We ran rev-vdW-DF2 on the band of the antisymmetric deformation of CH3 bonded to Si (4 modes per cell) at the reacting site after the step O-H* + SiMe3Cl → O-SiMe2Cl* + CH4 on amorphous SiO2 surface model (OH coverage = 4.1 nm⁻²) (computational cell 1.5 nm² in area) (remark: not checked against measurements; one small patch, and a learned potential made the glass; the product may have lower forms) and found that its infrared intensity per cell for polarization perpendicular to the surface is 6.3 km/mol.
When the band of the Ge-H stretch of GeH bonded to Cl and two Si (one mode per cell) at the reacting site before the step Cl* + H* → HCl(g) (with one atom from each of two neighbouring top atoms that aren't dimerised (GeH-Cl and GeH-H); each site atom also has an outer H) on Si (001) (2×1 phase, H-capped elsewhere) (computational cell 2.4 nm² in area) is calculated with rev-vdW-DF2 (remark: not checked against measurements), the infrared intensity per cell for polarization perpendicular to the surface is 0.2 km/mol.